Relaxed structures from a DFT study of As on Se's site in free-standing monolayer 1T-SnSe2

They can include metastable forms and reference structures, such as a clean host or a free molecule. Learned potentials proposed many of the starting structures, and made any amorphous part.

A slab (AsSe71Sn36, charge +1), relaxed in HSE06:
108
Lattice="22.9362 0 0 -11.4681 19.8634 0 0 0 19" pbc="T T F"
Se 0.156 4.544 7.625
Se 20.882 0.773 7.714
Se 4.05 4.51 7.806
Se 19.071 4.416 7.928
Se 1.918 7.735 7.971
Se -1.947 7.807 7.973
Se 5.798 7.764 7.994
Se 3.819 11.026 8.048
Se -0.022 11.074 8.048
Se 5.696 1.086 8.118
Se 9.551 1.098 8.135
Se 13.379 1.095 8.133
Se 17.179 1.073 8.086
Se 7.728 4.406 8.054
Se 11.519 4.4 8.11
Se 15.307 4.408 8.072
Se 9.611 7.724 8.071
Se 13.419 7.723 8.107
Se 17.234 7.711 8.105
Se 7.671 11.028 8.07
Se 11.498 11.036 8.122
Se -3.85 11.09 8.099
Se 15.294 11.058 8.14
Se 1.888 14.349 8.089
Se 5.712 14.299 8.077
Se 9.58 14.318 8.117
Se -1.948 14.378 8.125
Se 7.611 17.527 8.055
Se 3.796 17.629 8.094
Se -0.027 17.663 8.13
Se 1.723 1.133 8.205
Se -5.777 14.402 8.171
Se 13.362 14.398 8.195
Se -7.721 17.707 8.224
Se -3.868 17.67 8.163
Se 11.457 17.758 8.277
Sn -1.752 3.153 8.615
Sn 2.171 3.466 9.173
Sn -0.047 6.681 9.488
Sn 3.869 6.673 9.488
Sn 5.828 3.307 9.594
Sn 17.206 3.298 9.561
Sn 7.688 6.626 9.597
Sn -3.755 6.671 9.646
Sn 5.742 9.926 9.611
Sn -1.916 9.973 9.616
Sn 1.902 9.958 9.588
Sn 3.803 13.224 9.639
Sn 7.619 19.719 9.552
Sn 7.628 0.006 9.706
Sn 9.608 3.308 9.674
Sn 13.416 3.295 9.684
Sn 11.506 6.613 9.659
Sn 15.328 6.614 9.661
Sn 9.58 9.919 9.653
Sn 13.402 9.922 9.689
Sn -5.726 9.962 9.679
Sn 7.627 13.194 9.654
Sn 11.478 13.219 9.718
Sn -7.663 13.271 9.732
Sn -3.844 13.275 9.7
Sn -0.016 13.257 9.654
Sn 1.891 16.54 9.671
Sn 5.697 16.488 9.652
Sn 9.521 16.454 9.7
Sn -1.933 16.564 9.709
Sn 3.808 19.82 9.677
Sn -0.008 19.853 9.702
Sn 3.76 0.036 9.76
Sn -5.768 16.589 9.76
Sn 13.326 16.591 9.821
Sn 22.704 0.014 9.933
Se 1.846 5.359 10.936
Se 3.772 2.348 11.093
As -1.277 2.452 11.071
Se 5.706 5.53 11.099
Se -1.838 5.626 11.067
Se 0.038 8.821 11.122
Se 3.802 8.764 11.136
Se 7.658 2.239 11.233
Se 15.404 2.192 11.224
Se 17.304 5.433 11.161
Se 9.568 5.523 11.208
Se 13.43 5.501 11.228
Se 7.643 8.802 11.18
Se 11.485 8.804 11.23
Se 15.332 8.796 11.24
Se -3.809 8.865 11.206
Se -1.906 12.14 11.222
Se 1.909 12.125 11.195
Se 5.703 12.076 11.202
Se 9.542 12.1 11.235
Se 7.583 15.345 11.23
Se -0.009 15.445 11.244
Se 3.801 15.418 11.223
Se 5.724 18.717 11.195
Se 19.347 1.932 11.285
Se 11.509 2.207 11.258
Se 13.389 12.109 11.278
Se -5.741 12.161 11.267
Se 11.425 15.4 11.313
Se -7.675 15.485 11.329
Se -3.836 15.468 11.286
Se 9.345 18.535 11.302
Se 1.905 18.747 11.252
Se -5.765 18.817 11.3
Se -1.927 18.774 11.271
Se -9.627 18.867 11.375

A slab (AsSe71Sn36, net moment 1 μB), relaxed in HSE06:
108
Lattice="22.9362 0 0 -11.4681 19.8634 0 0 0 19" pbc="T T F"
Se 19.026 4.465 7.842
Se 1.978 1.063 7.944
Se 17.2 1.101 7.939
Se 21.028 1.09 7.898
Se 0.012 4.421 7.894
Se 15.263 4.419 7.944
Se -1.911 7.729 7.94
Se 17.184 7.746 7.945
Se 5.748 1.101 8.01
Se 9.557 1.103 7.991
Se 13.376 1.105 7.968
Se 3.787 4.384 8.026
Se 7.625 4.408 8.002
Se 11.452 4.415 7.979
Se 1.925 7.725 7.951
Se 5.729 7.71 7.984
Se 9.547 7.723 7.983
Se 13.366 7.732 7.968
Se -3.826 11.037 7.97
Se 0.003 11.037 7.956
Se 3.824 11.034 7.96
Se 7.646 11.034 7.972
Se 11.465 11.043 7.983
Se 15.282 11.048 7.979
Se -5.733 14.345 7.991
Se -1.913 14.345 7.973
Se 1.912 14.345 7.961
Se 5.736 14.345 7.959
Se 9.568 14.358 7.984
Se 13.375 14.365 8.002
Se -7.636 17.645 8.01
Se 7.653 17.645 7.95
Se -3.82 17.655 7.991
Se -0.001 17.657 7.972
Se 3.823 17.653 7.955
Se 11.477 17.703 8.028
Sn 20.929 3.367 9.272
Sn 13.369 3.311 9.529
Sn 17.174 3.306 9.482
Sn -3.833 6.647 9.482
Sn 0.016 6.613 9.493
Sn 11.46 6.624 9.539
Sn 15.28 6.627 9.513
Sn -5.739 9.94 9.531
Sn -1.907 9.934 9.517
Sn 1.911 9.929 9.519
Sn 5.73 9.931 9.531
Sn 9.553 9.934 9.54
Sn 13.373 9.937 9.539
Sn -3.82 13.242 9.541
Sn 0.002 13.242 9.525
Sn 3.824 13.242 9.521
Sn 7.644 13.246 9.53
Sn -1.909 16.551 9.54
Sn 1.913 16.551 9.524
Sn 5.737 16.555 9.517
Sn 0.001 19.861 9.539
Sn 3.823 19.859 9.515
Sn 7.661 19.855 9.493
Sn 0.037 0.045 9.575
Sn 3.824 -0.001 9.569
Sn 1.888 3.256 9.568
Sn 5.73 3.298 9.584
Sn 9.551 3.308 9.553
Sn 3.814 6.614 9.554
Sn 7.638 6.618 9.555
Sn -7.646 13.247 9.554
Sn 11.467 13.25 9.554
Sn -9.547 16.561 9.583
Sn -5.729 16.551 9.564
Sn 9.558 16.564 9.553
Sn -3.819 19.859 9.563
Se 19.172 2.241 10.998
Se -1.911 5.449 10.997
Se 17.217 5.509 11.043
Se 7.667 2.206 11.131
Se 11.483 2.207 11.105
Se 15.308 2.211 11.078
Se 5.729 5.52 11.123
Se 9.561 5.52 11.11
Se 13.387 5.518 11.088
Se 1.894 5.553 11.094
Se -3.818 8.811 11.079
Se -0.012 8.815 11.069
Se 3.819 8.84 11.092
Se 7.64 8.834 11.102
Se 11.467 8.828 11.102
Se 15.294 8.821 11.089
Se -5.726 12.126 11.106
Se -1.907 12.131 11.09
Se 1.911 12.135 11.083
Se 5.73 12.141 11.088
Se 9.549 12.14 11.102
Se 13.38 12.134 11.111
Se -7.633 15.429 11.131
Se -3.81 15.44 11.111
Se 0.008 15.445 11.092
Se 7.633 15.446 11.091
Se 3.826 15.452 11.082
Se 11.463 15.451 11.123
Se -5.72 18.751 11.125
Se -1.897 18.754 11.11
Se 1.921 18.76 11.088
Se 5.739 18.776 11.068
Se 9.516 18.755 11.095
As 0.034 2.187 11.156
Se 3.854 2.183 11.156
Se -9.518 18.741 11.158

A slab (AsSe71Sn36, net moment 1 μB), relaxed in HSE06:
108
Lattice="22.9362 0 0 -11.4681 19.8634 0 0 0 19" pbc="T T F"
Se 1.949 1.083 7.946
Se 5.748 1.1 7.936
Se 9.563 1.099 7.926
Se 13.38 1.102 7.937
Se 3.831 4.417 7.941
Se 7.648 4.411 7.92
Se 11.471 4.412 7.923
Se 15.288 4.415 7.946
Se 1.907 7.728 7.942
Se 5.732 7.723 7.915
Se 9.559 7.722 7.908
Se 13.384 7.723 7.924
Se 17.2 7.727 7.947
Se -3.821 11.035 7.939
Se -0.005 11.035 7.936
Se 3.816 11.038 7.917
Se 7.645 11.037 7.903
Se 11.473 11.037 7.91
Se 15.295 11.035 7.926
Se -5.727 14.342 7.929
Se -1.911 14.344 7.932
Se 1.907 14.348 7.926
Se 13.384 14.348 7.925
Se 5.728 14.35 7.918
Se 9.558 14.351 7.92
Se -7.637 17.646 7.939
Se -3.818 17.652 7.929
Se 0.001 17.656 7.93
Se 3.82 17.66 7.935
Se 7.64 17.656 7.945
Se 11.468 17.651 7.947
Se 17.194 1.107 7.959
Se 20.994 1.098 7.969
Se -0.01 4.436 7.973
Se 19.09 4.427 7.962
Se -1.919 7.728 7.959
Sn 11.468 -0.001 9.494
Sn 1.983 3.336 9.515
Sn 5.761 3.304 9.501
Sn 9.563 3.308 9.484
Sn 13.37 3.309 9.499
Sn 17.17 3.306 9.53
Sn 20.941 3.354 9.526
Sn 0.001 6.625 9.523
Sn 3.83 6.644 9.5
Sn 7.649 6.624 9.475
Sn 11.466 6.623 9.48
Sn 15.283 6.626 9.505
Sn -3.835 6.65 9.531
Sn -5.737 9.941 9.502
Sn -1.912 9.937 9.509
Sn 1.911 9.937 9.493
Sn 5.735 9.938 9.469
Sn 9.557 9.932 9.465
Sn 13.377 9.933 9.482
Sn -7.64 13.239 9.488
Sn -3.821 13.242 9.496
Sn 0 13.243 9.493
Sn 3.821 13.242 9.48
Sn 7.64 13.239 9.471
Sn 11.468 13.239 9.478
Sn -9.538 16.535 9.508
Sn -5.727 16.548 9.494
Sn 5.729 16.55 9.495
Sn 9.541 16.538 9.508
Sn -1.909 16.551 9.492
Sn 1.91 16.552 9.491
Sn 11.479 19.796 9.516
Sn -7.636 19.858 9.504
Sn -3.815 19.86 9.491
Sn 3.816 19.861 9.507
Sn 7.641 19.86 9.523
As 0 2.21 10.898
Se 5.746 5.524 11.046
Se 9.557 5.521 11.04
Se 7.649 8.833 11.029
Se 11.462 8.832 11.036
Se 5.736 12.137 11.036
Se 9.554 12.134 11.031
Se 13.376 12.137 11.043
Se 3.883 2.201 11.078
Se 7.672 2.208 11.057
Se 11.463 2.208 11.056
Se 15.259 2.207 11.078
Se 19.058 2.205 11.097
Se 13.367 5.522 11.056
Se 17.187 5.526 11.078
Se -1.937 5.563 11.096
Se 1.942 5.56 11.08
Se 0.004 8.841 11.069
Se 15.28 8.837 11.057
Se -3.838 8.855 11.079
Se 3.84 8.85 11.05
Se -5.737 12.143 11.06
Se -1.91 12.146 11.063
Se 1.915 12.143 11.051
Se -7.633 15.428 11.061
Se -3.818 15.448 11.057
Se 0 15.449 11.055
Se 3.819 15.443 11.051
Se 7.633 15.423 11.055
Se 11.469 15.436 11.053
Se -9.521 18.715 11.08
Se 9.532 18.716 11.083
Se -5.721 18.753 11.057
Se -1.908 18.757 11.055
Se 1.905 18.755 11.061
Se 5.723 18.75 11.069

A slab (AsSe71Sn36, charge -1), relaxed in r2SCAN+rVV10:
108
Lattice="22.8928 0 0 -11.4464 19.8258 0 0 0 19" pbc="T T F"
Se 1.952 1.077 7.875
Se 5.733 1.104 7.921
Se 9.539 1.103 7.909
Se 13.353 1.103 7.908
Se 17.16 1.104 7.919
Se 20.942 1.078 7.875
Se 7.616 4.406 7.933
Se 11.446 4.407 7.919
Se 15.276 4.406 7.931
Se -0.001 4.456 7.875
Se -1.914 7.718 7.92
Se 1.914 7.718 7.92
Se 5.716 7.698 7.932
Se 9.534 7.708 7.926
Se 13.358 7.708 7.925
Se 17.177 7.699 7.931
Se -3.817 11.015 7.908
Se 0 11.017 7.9
Se 3.817 11.015 7.908
Se 7.632 11.014 7.919
Se 11.446 11.02 7.926
Se 15.261 11.015 7.919
Se -5.724 14.318 7.909
Se -1.909 14.319 7.896
Se 1.909 14.318 7.895
Se 5.724 14.318 7.907
Se 9.546 14.332 7.931
Se 13.347 14.332 7.932
Se -7.627 17.614 7.921
Se -3.814 17.623 7.902
Se 0 17.625 7.896
Se 3.814 17.623 7.9
Se 7.628 17.614 7.919
Se 3.779 4.385 7.974
Se 19.113 4.386 7.972
Se 11.447 17.665 7.973
Sn 3.795 0.013 9.492
Sn 7.624 0.001 9.487
Sn 11.447 0.002 9.478
Sn 15.269 0.002 9.484
Sn 19.098 0.012 9.491
Sn 0.001 0.075 9.529
Sn -1.844 3.268 9.531
Sn 1.843 3.268 9.531
Sn 5.705 3.292 9.523
Sn 9.534 3.301 9.493
Sn 13.359 3.302 9.492
Sn 17.187 3.293 9.521
Sn -3.796 6.6 9.521
Sn 0 6.585 9.492
Sn 3.796 6.6 9.523
Sn 7.621 6.604 9.507
Sn 11.446 6.608 9.497
Sn 15.272 6.604 9.506
Sn -5.718 9.911 9.492
Sn -1.905 9.907 9.485
Sn 1.905 9.907 9.485
Sn 5.718 9.911 9.492
Sn 9.538 9.914 9.497
Sn 13.355 9.914 9.497
Sn -7.631 13.224 9.493
Sn -3.816 13.217 9.478
Sn 0 13.215 9.468
Sn 3.817 13.217 9.477
Sn 7.631 13.224 9.491
Sn 11.446 13.229 9.507
Sn -9.537 16.544 9.522
Sn -5.728 16.528 9.486
Sn -1.91 16.523 9.469
Sn 1.91 16.523 9.468
Sn 5.728 16.527 9.484
Sn 9.537 16.545 9.521
Se 0 15.421 11.042
Se 3.81 15.419 11.05
As 0 2.203 11.125
Se 3.855 2.181 11.098
Se 7.651 2.202 11.074
Se 11.447 2.2 11.062
Se 15.242 2.202 11.072
Se 19.038 2.182 11.096
Se 5.727 5.51 11.091
Se 9.543 5.507 11.073
Se 13.35 5.507 11.072
Se 17.165 5.51 11.089
Se -1.909 5.552 11.097
Se 1.908 5.553 11.098
Se -3.824 8.83 11.072
Se 0 8.821 11.057
Se 3.824 8.83 11.073
Se 7.632 8.817 11.072
Se 11.446 8.812 11.072
Se 15.26 8.816 11.072
Se -5.721 12.118 11.062
Se -1.907 12.122 11.05
Se 1.907 12.122 11.05
Se 5.721 12.118 11.061
Se 9.535 12.113 11.072
Se 13.357 12.113 11.072
Se -7.62 15.404 11.073
Se -3.81 15.418 11.051
Se 7.62 15.405 11.072
Se 11.446 15.416 11.089
Se -9.501 18.702 11.097
Se -5.715 18.72 11.058
Se -1.903 18.721 11.052
Se 1.903 18.721 11.05
Se 5.715 18.72 11.056
Se 9.5 18.703 11.096

A slab (AsSe71Sn36, charge -1), relaxed in HSE06:
108
Lattice="22.9362 0 0 -11.4681 19.8634 0 0 0 19" pbc="T T F"
Se 1.955 1.079 7.883
Se 5.747 1.104 7.923
Se 9.561 1.1 7.913
Se 13.381 1.101 7.921
Se 17.191 1.105 7.941
Se 20.975 1.08 7.894
Se 7.629 4.412 7.93
Se 11.471 4.412 7.917
Se 15.309 4.411 7.942
Se -0.004 4.47 7.896
Se -1.917 7.735 7.947
Se 1.914 7.737 7.943
Se 5.72 7.714 7.938
Se 9.552 7.723 7.918
Se 13.388 7.721 7.922
Se 17.216 7.712 7.946
Se -3.819 11.035 7.929
Se 0 11.039 7.93
Se 3.818 11.038 7.929
Se 7.641 11.038 7.922
Se 11.469 11.042 7.92
Se 15.296 11.035 7.922
Se -5.728 14.343 7.918
Se -1.908 14.343 7.919
Se 1.911 14.345 7.924
Se 5.729 14.346 7.927
Se 9.56 14.363 7.937
Se 13.375 14.361 7.932
Se -7.639 17.646 7.924
Se 7.637 17.648 7.938
Se -3.816 17.652 7.911
Se 0.003 17.654 7.915
Se 3.819 17.654 7.924
Se 3.78 4.394 7.985
Se 19.153 4.393 7.998
Se 11.466 17.704 7.984
Sn 3.804 0.012 9.481
Sn 7.64 0 9.475
Sn 11.468 0.001 9.476
Sn 15.297 0.001 9.491
Sn 19.133 0.012 9.498
Sn 0.001 0.075 9.524
Sn -1.848 3.274 9.54
Sn 1.847 3.274 9.527
Sn 5.717 3.296 9.51
Sn 9.552 3.307 9.475
Sn 13.384 3.307 9.484
Sn 17.219 3.298 9.527
Sn -3.803 6.613 9.531
Sn 0 6.599 9.504
Sn 3.803 6.613 9.522
Sn 7.636 6.616 9.488
Sn 11.468 6.621 9.474
Sn 15.3 6.616 9.498
Sn -5.729 9.93 9.49
Sn -1.909 9.926 9.499
Sn 1.908 9.926 9.498
Sn 5.729 9.93 9.487
Sn 9.556 9.932 9.476
Sn 13.38 9.933 9.477
Sn -7.644 13.249 9.48
Sn -3.823 13.242 9.482
Sn 0 13.24 9.484
Sn 3.824 13.242 9.488
Sn 7.645 13.249 9.486
Sn 11.468 13.254 9.489
Sn -9.554 16.576 9.511
Sn -5.737 16.558 9.478
Sn -1.913 16.554 9.473
Sn 1.913 16.554 9.48
Sn 5.737 16.558 9.493
Sn 9.554 16.576 9.519
Se 7.668 2.207 11.045
Se 11.465 2.209 11.038
Se 9.562 5.518 11.037
Se 13.37 5.52 11.044
Se 7.652 8.83 11.042
Se 11.468 8.828 11.036
Se 15.283 8.834 11.047
Se -5.737 12.141 11.044
Se -1.914 12.147 11.049
Se 5.737 12.138 11.047
Se 9.558 12.132 11.042
Se 13.38 12.134 11.04
Se -7.634 15.432 11.048
Se -3.82 15.449 11.037
Se 3.818 15.448 11.047
Se -0.002 15.452 11.04
Se -5.724 18.755 11.033
Se -1.909 18.76 11.034
Se 1.904 18.76 11.042
Se 5.725 18.755 11.05
As 0.004 2.204 11.117
Se 3.869 2.181 11.075
Se 15.265 2.208 11.06
Se 19.07 2.184 11.091
Se 5.744 5.519 11.064
Se 17.192 5.522 11.077
Se -1.913 5.565 11.094
Se 1.916 5.564 11.088
Se -3.837 8.848 11.066
Se 0 8.839 11.057
Se 3.837 8.846 11.061
Se 1.912 12.145 11.05
Se 7.637 15.43 11.058
Se 11.47 15.442 11.064
Se -9.513 18.735 11.074
Se 9.519 18.735 11.084

A slab (AsSe71Sn36, charge -2, net moment 1 μB), relaxed in r2SCAN+rVV10:
108
Lattice="22.8928 0 0 -11.4464 19.8258 0 0 0 19" pbc="T T F"
Se 1.946 1.08 7.874
Se 5.737 1.099 7.919
Se 9.533 1.106 7.906
Se 13.361 1.096 7.903
Se 17.159 1.105 7.92
Se 20.945 1.076 7.878
Se 7.624 4.402 7.926
Se 11.439 4.411 7.911
Se 15.287 4.401 7.925
Se 0.001 4.452 7.877
Se -1.916 7.718 7.92
Se 1.922 7.712 7.919
Se 5.711 7.702 7.928
Se 9.544 7.701 7.915
Se 13.355 7.71 7.917
Se 17.186 7.692 7.925
Se -3.808 11.011 7.903
Se -0.005 11.02 7.9
Se 3.827 11.011 7.904
Se 7.624 11.019 7.913
Se 11.457 11.016 7.916
Se 15.253 11.02 7.912
Se -5.73 14.322 7.907
Se -1.901 14.312 7.892
Se 1.904 14.321 7.895
Se 5.732 14.311 7.905
Se 9.54 14.334 7.931
Se 13.354 14.326 7.928
Se -7.622 17.613 7.92
Se -3.821 17.627 7.9
Se 0.01 17.622 7.892
Se 3.809 17.625 7.9
Se 7.636 17.609 7.92
Se 3.773 4.39 7.973
Se 19.107 4.389 7.972
Se 11.439 17.667 7.974
Sn 3.794 0.014 9.492
Sn 7.623 0.002 9.485
Sn 11.446 0.001 9.475
Sn 15.268 0.001 9.483
Sn 19.096 0.008 9.492
Sn 0.001 0.074 9.53
Sn -1.842 3.266 9.537
Sn 1.844 3.269 9.528
Sn 5.707 3.294 9.523
Sn 9.535 3.302 9.488
Sn 13.359 3.302 9.486
Sn 17.188 3.293 9.52
Sn -3.796 6.598 9.52
Sn 0.004 6.589 9.493
Sn 3.799 6.601 9.523
Sn 7.625 6.606 9.501
Sn 11.448 6.608 9.489
Sn 15.272 6.603 9.501
Sn -5.718 9.91 9.487
Sn -1.905 9.907 9.483
Sn 1.908 9.91 9.484
Sn 5.721 9.911 9.488
Sn 9.539 9.913 9.491
Sn 13.355 9.913 9.489
Sn -7.631 13.222 9.49
Sn -3.816 13.217 9.475
Sn 0 13.216 9.469
Sn 3.817 13.216 9.478
Sn 7.632 13.222 9.49
Sn 11.445 13.225 9.504
Sn -9.538 16.54 9.523
Sn -5.728 16.528 9.485
Sn -1.91 16.524 9.468
Sn 1.91 16.523 9.469
Sn 5.726 16.523 9.486
Sn 9.537 16.542 9.524
Se -1.901 12.118 11.05
Se 0.007 15.416 11.043
Se 1.909 18.718 11.05
As 0.011 2.198 11.126
Se 3.848 2.184 11.098
Se 7.659 2.199 11.072
Se 11.44 2.204 11.059
Se 15.25 2.197 11.071
Se 19.038 2.183 11.097
Se 1.912 5.55 11.097
Se 5.723 5.518 11.09
Se 9.55 5.504 11.067
Se 13.343 5.512 11.068
Se 17.17 5.507 11.088
Se -1.91 5.552 11.097
Se -3.816 8.825 11.071
Se -0.007 8.825 11.059
Se 3.832 8.827 11.072
Se 7.625 8.819 11.07
Se 11.456 8.806 11.067
Se 15.252 8.818 11.068
Se -5.726 12.121 11.06
Se 1.899 12.128 11.054
Se 5.728 12.113 11.06
Se 9.529 12.117 11.072
Se 13.363 12.107 11.068
Se -7.613 15.399 11.073
Se -3.819 15.421 11.052
Se 3.8 15.422 11.054
Se 7.626 15.398 11.074
Se 11.437 15.416 11.092
Se -9.507 18.706 11.098
Se -5.711 18.718 11.058
Se -1.91 18.728 11.052
Se 5.709 18.724 11.059
Se 9.505 18.702 11.098

A slab (AsSe71Sn36, charge +2, net moment 1 μB), relaxed in HSE06:
108
Lattice="22.9362 0 0 -11.4681 19.8634 0 0 0 19" pbc="T T F"
Se 20.878 0.861 7.749
Se 0.118 4.531 7.669
Se 4.034 4.521 7.759
Se 1.899 1.134 7.95
Se 18.963 4.483 7.881
Se 5.752 1.078 8.005
Se 7.718 4.412 7.994
Se 15.269 4.397 8.035
Se -1.924 7.715 8.042
Se 1.937 7.739 7.976
Se 9.584 7.735 8.026
Se 13.372 7.731 8.028
Se 17.186 7.741 8.013
Se 5.801 7.78 7.974
Se 9.578 1.084 8.07
Se 13.386 1.079 8.106
Se 17.186 1.084 8.113
Se 11.489 4.401 8.051
Se -3.814 11.028 8.073
Se 0.001 11.018 8.089
Se 3.829 11.034 8.083
Se 7.658 11.049 8.068
Se 11.472 11.042 8.058
Se 15.29 11.041 8.052
Se -5.727 14.34 8.077
Se -1.9 14.327 8.104
Se 1.916 14.327 8.126
Se 5.724 14.325 8.118
Se 9.556 14.33 8.086
Se 13.379 14.342 8.077
Se -7.651 17.641 8.052
Se -3.81 17.63 8.075
Se 0.012 17.634 8.114
Se 3.822 17.633 8.133
Se 7.621 17.582 8.079
Se 11.471 17.608 8.06
Sn 21.063 3.23 8.578
Sn 2.208 3.406 9.133
Sn 5.84 3.288 9.52
Sn 0.028 6.658 9.497
Sn 3.904 6.668 9.458
Sn 9.59 3.298 9.615
Sn 13.361 3.298 9.64
Sn 17.123 3.312 9.609
Sn 7.684 6.626 9.564
Sn 11.47 6.619 9.606
Sn 15.252 6.634 9.582
Sn 19.05 6.661 9.572
Sn 1.926 9.942 9.631
Sn 5.76 9.938 9.621
Sn 9.571 9.93 9.621
Sn 13.376 9.937 9.614
Sn 17.189 9.949 9.614
Sn -1.914 9.95 9.648
Sn -7.64 13.235 9.635
Sn 11.475 13.229 9.647
Sn -9.533 16.521 9.649
Sn -5.721 16.543 9.638
Sn 11.465 19.733 9.587
Sn -7.616 19.839 9.586
Sn -3.8 19.84 9.618
Sn 7.608 19.769 9.599
Sn -3.821 13.242 9.654
Sn 0.003 13.236 9.68
Sn 3.824 13.226 9.686
Sn 7.647 13.219 9.667
Sn -1.906 16.537 9.668
Sn 1.904 16.531 9.697
Sn 5.713 16.51 9.693
Sn 9.541 16.496 9.654
Sn -0.002 19.841 9.668
Sn 3.79 19.832 9.697
Se 1.805 5.279 10.924
Se 3.775 2.278 10.998
Se 5.694 5.494 11.062
Se 17.189 5.519 11.126
Se 3.809 8.737 11.144
Se 7.642 2.212 11.163
Se 11.468 2.203 11.216
Se 15.297 2.212 11.228
As -1.745 3.219 11.185
Se 9.545 5.512 11.163
Se 13.382 5.517 11.175
Se 0.014 8.744 11.164
Se -3.815 8.8 11.18
Se 7.647 8.796 11.166
Se 11.476 8.815 11.177
Se 15.297 8.815 11.166
Se -5.728 12.121 11.204
Se -1.91 12.114 11.231
Se 1.91 12.096 11.238
Se 5.732 12.094 11.232
Se 9.568 12.119 11.212
Se 13.387 12.129 11.199
Se -7.632 15.444 11.208
Se -3.826 15.442 11.222
Se 7.648 15.427 11.242
Se 11.471 15.46 11.213
Se -9.501 18.767 11.189
Se -5.733 18.778 11.179
Se -1.919 18.754 11.222
Se 5.746 18.768 11.241
Se 9.484 18.76 11.203
Se 19.008 2.23 11.331
Se -1.98 5.612 11.275
Se -0.007 15.431 11.253
Se 3.819 15.428 11.267
Se 1.898 18.746 11.261

A slab (AsSe71Sn36, charge +2, net moment 1 μB), relaxed in HSE06:
108
Lattice="22.9362 0 0 -11.4681 19.8634 0 0 0 19" pbc="T T F"
Se 3.942 4.447 7.448
Se 7.83 4.479 7.507
Se -0.039 4.347 7.563
Se 18.969 4.459 7.562
Se -1.941 7.73 7.62
Se 1.914 7.767 7.568
Se 5.778 7.761 7.614
Se 11.514 4.402 7.715
Se 15.273 4.395 7.734
Se 13.387 7.736 7.697
Se 17.174 7.75 7.672
Se 9.601 7.768 7.661
Se -3.826 11.052 7.717
Se -0.007 11.068 7.703
Se 3.832 11.072 7.714
Se 7.659 11.075 7.737
Se 11.472 11.061 7.737
Se 15.287 11.053 7.726
Se 1.887 1.006 7.765
Se 9.533 1.082 7.786
Se 13.384 1.085 7.816
Se 17.228 1.076 7.839
Se -5.731 14.361 7.785
Se -1.919 14.376 7.789
Se 1.914 14.371 7.798
Se 5.742 14.379 7.821
Se 9.562 14.391 7.832
Se 13.365 14.353 7.792
Se -7.655 17.638 7.84
Se -3.856 17.679 7.837
Se -0.007 17.659 7.828
Se 5.583 1.104 7.876
Se 21.105 1.079 7.905
Se 3.834 17.658 7.853
Se 7.67 17.674 7.898
Se 11.466 17.731 7.94
Sn 2.05 3.407 8.842
Sn 6.002 3.438 8.944
Sn 20.788 3.408 9.018
Sn -0.003 6.654 9.107
Sn 3.833 6.688 9.099
Sn 7.694 6.675 9.168
Sn 19.079 6.659 9.195
Sn -1.91 9.949 9.246
Sn 1.909 9.956 9.229
Sn 9.637 3.306 9.274
Sn 13.386 3.309 9.337
Sn 17.138 3.301 9.318
Sn 11.488 6.635 9.253
Sn 15.28 6.63 9.264
Sn -5.734 9.937 9.271
Sn 9.565 9.945 9.282
Sn 13.382 9.934 9.286
Sn 5.741 9.963 9.258
Sn -7.631 13.214 9.331
Sn -3.82 13.242 9.33
Sn -0.002 13.254 9.334
Sn 11.456 13.218 9.358
Sn 3.821 13.254 9.35
Sn 7.644 13.251 9.365
Sn -5.736 16.529 9.399
Sn 13.372 16.454 9.415
Sn -1.914 16.556 9.39
Sn 1.908 16.552 9.403
Sn 5.73 16.553 9.435
Sn -3.83 19.861 9.403
Sn 0 19.854 9.382
Sn 3.815 19.852 9.41
Sn 9.555 16.543 9.474
Sn -7.754 19.734 9.456
Sn 7.644 19.849 9.475
Sn -11.422 19.844 9.569
Se 1.898 5.45 10.575
Se 5.663 5.41 10.641
Se -1.846 5.421 10.683
Se 7.591 2.308 10.796
Se 9.52 5.53 10.778
Se 17.236 5.531 10.808
Se -3.787 8.783 10.808
Se 0.009 8.774 10.758
Se 3.816 8.772 10.765
Se 7.616 8.778 10.808
Se 11.462 8.811 10.837
Se 15.304 8.814 10.837
Se 11.458 2.231 10.91
Se 15.29 2.233 10.935
Se 19.177 2.298 10.865
Se 13.376 5.538 10.853
Se -5.711 12.09 10.88
Se -1.907 12.108 10.87
Se 1.906 12.096 10.869
Se 5.723 12.101 10.893
Se 9.541 12.089 10.905
Se 13.388 12.104 10.887
Se -7.615 15.365 10.945
Se -3.823 15.443 10.941
Se -0.009 15.434 10.943
Se 3.81 15.43 10.964
Se 7.631 15.422 10.99
Se 11.461 15.374 10.983
Se -5.76 18.809 10.975
Se -1.924 18.78 10.958
Se 1.896 18.766 10.967
Se 5.716 18.774 11.006
Se 3.004 2.111 11.053
Se -9.488 18.522 11.083
Se 9.534 18.757 11.07
As 0.717 1.715 11.552
